{"formula": "am-InGaZnO4", "case": "O atom (bonded to 2 In, 1 Ga and 1 Zn; 3.46 Å from the defect) at interstitial H (charge -1; as H on metal; nearest metals Zn at 1.6 Å, Zn at 1.7 Å, In at 3.2 Å, In at 3.2 Å and Ga at 3.3 Å)", "xc": "DFT (r2SCAN)", "remark": "not checked against measurements; a learned potential made the glass; usually not the lowest form at this charge; without the cell's charged background, about 0.2 eV higher per unit of positive charge; with the core hole its sign may differ", "initial-state O 1s binding-energy shift (relative to its element's mean in the defect-free film) [eV]": -0.15, "initial-state O 1s binding-energy shift (relative to the same atom without the defect) [eV]": 0.18}
{"formula": "amorphous InGaO_x (In/Ga = 1/2)", "case": "O atom (bonded to 3 In and 1 Ga; 3.63 Å from the defect) at interstitial H (charge -1; as a hydroxyl; nearest metals In at 2.6 Å, In at 2.7 Å, Ga at 2.9 Å, Ga at 3.0 Å and Ga at 3.2 Å)", "xc": "DFT (r2SCAN)", "remark": "not checked against measurements; a learned potential made the glass; metals trap two of the electrons, and in HSE06 such forms are almost never as stable as charge +1; includes a lasting rearrangement of the glass; without the cell's charged background, about 0.2 eV higher per unit of positive charge; with the core hole its sign may differ", "initial-state O 1s binding-energy shift (relative to its element's mean in the defect-free film) [eV]": 0.27, "initial-state O 1s binding-energy shift (relative to the same atom without the defect) [eV]": -0.03}